Mn on the Ru site at the Σ3 (111)[1-10] symmetric tilt grain boundary of CsCl-type RuAl, areal solute density 1.62 atoms/nm²; GGA-PBEsol (remark: not checked against measurements); lowest segregation energy relative to the same kind of site in bulk RuAl (negative if bound) -0.32 eV